| formula | system | method | remark | result |
|---|---|---|---|---|
| borophosphosilicate glass with three B and two P to 14 Si (modelled as Si28B6P4O75) | reaction P=O + HCl → P(Cl)-OH of one molecule with one P=O bond, at one 1.45 Å bond picked as typical, with the attacked P bonded to O at 1.45, O at 1.56, O at 1.56 and O at 1.58 Å, and the double bond's O to 1 P | transition-state theory on r2SCAN+rVV10 | not checked against measurements; the glass is a bond-switching model; may be several orders of magnitude too high; rough, as the saddle's unstable mode wasn't resolved; no tunnelling or back reaction | decadic logarithm of the rate coefficient in s⁻¹ for a molecule in the site neighbouring the bond at 25 °C -10.0 |
| H migration toward the interior of rhodium at its stepped (211) surface | inward hop of the weakest-bound H (15.5 nm⁻², 11/cell) from the most stable site at depth ≤2.15 Å to the most stable site at depth 2.15–4.3 Å, other adatoms remaining on the surface, no tunneling | RPBE + harmonic transition-state theory on rescaled rev-vdW-DF2 geometries and vibrations | not checked against measurements | log₁₀(k/s⁻¹) at 200 °C 7.6; log₁₀(k/s⁻¹) at 300 °C 8.5; log₁₀(k/s⁻¹) at 400 °C 9.2 |
| outward F diffusion at ZrSi2(021) (Si-terminated) | axes c < a < b, weakest-bound atom of a 9.8 F atoms/nm² adlayer (6 per cell), others kept on the surface, from its most stable site 2.58–5.16 Å deep to its most stable site within 2.58 Å below the surface | RPBE + harmonic transition-state theory on rescaled rev-vdW-DF2 geometries and vibrations | not checked against measurements; a lower minimum on the inner side makes the barrier from there higher; the saddle leads to a state with another adatom moved | log₁₀(k/s⁻¹) at 200 °C 6.5; log₁₀(k/s⁻¹) at 300 °C 7.6; log₁₀(k/s⁻¹) at 400 °C 8.4 |
| H migration toward the interior of iridium at its stepped (211) surface | most weakly bound H of a 15.1 atoms/nm² adlayer (11 per cell), others left on the surface, from its most stable surface site to the most stable site up to 2.15 Å deep, no tunneling | RPBE + harmonic transition-state theory on rescaled rev-vdW-DF2 geometries and vibrations | not checked against measurements; a lower route may have been missed | log₁₀(k/s⁻¹) at 200 °C -0.5; log₁₀(k/s⁻¹) at 300 °C 1.8; log₁₀(k/s⁻¹) at 400 °C 3.5 |
| upward diffusion of subsurface oxygen at the Al/Rh-terminated (110) facet of RhAl | 1.3 O/nm², most stable site at 2.15–4.3 Å depth → most stable site at depth ≤ 2.15 Å | r2SCAN+rVV10 + harmonic transition-state theory on rescaled rev-vdW-DF2 geometries and vibrations | not checked against measurements | log₁₀(k/s⁻¹) at 200 °C 10.9; log₁₀(k/s⁻¹) at 300 °C 11.3; log₁₀(k/s⁻¹) at 400 °C 11.6 |
| outward migration of fluorine at W(110) | F adlayer at 10.5 at./nm² (6 at./cell), only the most weakly held atom starting below the surface, from its energetically preferred site within a depth of 2.15 Å to its preferred surface site | RPBE + harmonic transition-state theory on rescaled rev-vdW-DF2 geometries and vibrations | not checked against measurements; the saddle leads to a state with another adatom moved | log₁₀(k/s⁻¹) at 200 °C 11.9; log₁₀(k/s⁻¹) at 300 °C 12.1; log₁₀(k/s⁻¹) at 400 °C 12.2 |
| surfaceward diffusion of C at RhSi(011) with the MnP structure (Si termination) | b<a<c axes, C at 1.3 atoms per nm², from the minimum-energy site in the 0–2.15 Å depth range to the minimum-energy site at the surface | r2SCAN+rVV10 + harmonic transition-state theory on rescaled rev-vdW-DF2 geometries and vibrations | not checked against measurements; a lower route may have been missed | log₁₀(k/s⁻¹) at 200 °C 6.9; log₁₀(k/s⁻¹) at 300 °C 8.0; log₁₀(k/s⁻¹) at 400 °C 8.8 |
| inward C diffusion at Ti(0001) | C coverage 1.9 atoms/nm², from the most stable surface site to the most stable subsurface site up to 2.15 Å deep | BEEF-vdW + harmonic transition-state theory on rescaled rev-vdW-DF2 geometries and vibrations | the same calculation in rev-vdW-DF2 missed its lab check; magnetic, but relaxed without spin | log₁₀(k/s⁻¹) at 200 °C 11.1; log₁₀(k/s⁻¹) at 300 °C 11.5; log₁₀(k/s⁻¹) at 400 °C 11.7 |
| inward transport of atomic nitrogen at the ScSi (010) facet terminated by scandium | axes c < a < b, weakest-bound atom of a 10.3 N atoms/nm² adlayer (6 per cell), others kept on the surface, from its most stable surface site to its most stable site within 2.15 Å below the surface | r2SCAN+rVV10 + harmonic transition-state theory on rescaled rev-vdW-DF2 geometries and vibrations | not checked against measurements | log₁₀(k/s⁻¹) at 200 °C -5.7; log₁₀(k/s⁻¹) at 300 °C -2.5; log₁₀(k/s⁻¹) at 400 °C -0.2 |
| outward diffusion of F at the Al/Ir-terminated IrAl(110) surface | the most weakly bound atom of an adsorbed layer of 5.9 F atoms/nm² (3 per cell), with the others left on the surface, from its most stable site up to 2.15 Å deep to that on the surface | r2SCAN+rVV10 + harmonic transition-state theory on rescaled rev-vdW-DF2 geometries and vibrations | not checked against measurements; a whole plane shifted sideways, so it may depend on the slab's size; the saddle leads to a state with another adatom moved | log₁₀(k/s⁻¹) at 200 °C 12.1; log₁₀(k/s⁻¹) at 300 °C 12.3; log₁₀(k/s⁻¹) at 400 °C 12.4 |
| inward diffusion of B at the Al-terminated θ-CuAl2(001) surface | 1.4 B atoms/nm², from its most stable site up to 2.15 Å deep to that 2.15 to 5 Å deep | r2SCAN+rVV10 + harmonic transition-state theory on rescaled rev-vdW-DF2 geometries and vibrations | not checked against measurements | log₁₀(k/s⁻¹) at 200 °C 9.1; log₁₀(k/s⁻¹) at 300 °C 9.8; log₁₀(k/s⁻¹) at 400 °C 10.3 |
| outward H diffusion at Al3Ti(110) (Al-terminated) | 10.0 H atoms per nm² adsorbed (7 per cell), weakest-bound atom only, from its most stable site no deeper than 2.15 Å to the most stable adsorption site, remaining H left on the surface, over-the-barrier only | RPBE + harmonic transition-state theory on rescaled rev-vdW-DF2 geometries and vibrations | not checked against measurements | log₁₀(k/s⁻¹) at 200 °C 11.4; log₁₀(k/s⁻¹) at 300 °C 11.7; log₁₀(k/s⁻¹) at 400 °C 11.9 |
| inward migration of C at the Ni-terminated (100) surface of δ-Ni2Si | b<a<c axes, C at 1.9 atoms per nm², from the minimum-energy site in the 0–2.15 Å depth range to the minimum-energy site in the 2.15–4.3 Å depth range | rev-vdW-DF2 + harmonic transition-state theory | not checked against measurements; the saddle leads to a state with a displaced host atom | log₁₀(k/s⁻¹) at 200 °C -4.2; log₁₀(k/s⁻¹) at 300 °C -1.2; log₁₀(k/s⁻¹) at 400 °C 0.8 |
| non-crystalline La2Si2O7 | reaction La-O + CH3OH → La-OCH3 + H-O of one molecule with one La-O bond, a single bond of length 2.36 Å selected for low TS energy, target La bound to 6 O, departing O bound to 1 Si plus 2 La at 101° and 165° from the bond | transition-state theory on r2SCAN+rVV10 | not checked against measurements; a learned potential made the glass; other bonds change too; the search is unsure in glasses with a metal; no tunnelling or back reaction | decadic logarithm of the rate coefficient in s⁻¹ for a molecule in the site neighbouring the bond at 400 °C 9.6; base-10 logarithm of the per-bond reaction rate in s⁻¹ under equilibrium with the gas phase (p = 1 bar, T = 400 °C) 7.2; decadic logarithm of the rate coefficient in s⁻¹ for a molecule in the site neighbouring the bond at 900 °C 10.8; base-10 logarithm of the per-bond reaction rate in s⁻¹ under equilibrium with the gas phase (p = 1 bar, T = 900 °C) 5.5 |
| outward migration of oxygen at Ru(10-10) | weakest-bound of 10 O adatoms per supercell (14.4 atoms/nm²), from its preferred site 2.15 to 4.3 Å below the surface to its preferred subsurface site in the top 2.15 Å, others still adsorbed | rev-vdW-DF2 + harmonic transition-state theory | not checked against measurements | log₁₀(k/s⁻¹) at 200 °C -0.9; log₁₀(k/s⁻¹) at 300 °C 1.5; log₁₀(k/s⁻¹) at 400 °C 3.3 |
| non-crystalline Ga2O3 | reaction Ga-O + HF → Ga-F + H-O of one molecule with one Ga-O bond, representative scissile bond of 1.84 Å, attacked Ga center 5-fold coordinated by O, departing O 3-fold by Ga, angled 99° and 129° from that bond | transition-state theory on r2SCAN+rVV10 | not checked against measurements; a learned potential made the glass; other bonds change too; the search is unsure in glasses with a metal; the attacked bond doesn't fully break; no tunnelling or back reaction | decadic logarithm of the rate coefficient in s⁻¹ for a molecule in the site neighbouring the bond at 400 °C 2.2; base-10 logarithm of the per-bond reaction rate in s⁻¹ under equilibrium with the gas phase (p = 1 bar, T = 400 °C) 0.4; decadic logarithm of the rate coefficient in s⁻¹ for a molecule in the site neighbouring the bond at 900 °C 6.7; base-10 logarithm of the per-bond reaction rate in s⁻¹ under equilibrium with the gas phase (p = 1 bar, T = 900 °C) 2.6 |